Simulation summary

orthorhombic Ag2 Na2 Se4 Ti1 (C222, #21) was studied in r2SCAN+rVV10, where its average volume per atom equals 26 Å3/atom.